DFT results

formula & space group & method & maximum absolute site-projected moment within Fe spheres [μB] & maximum absolute site-projected moment within O spheres [μB] \\
\hline
Bi3FeO6 & Cmc21 & HSE06 & 3.75 & 0.19 \\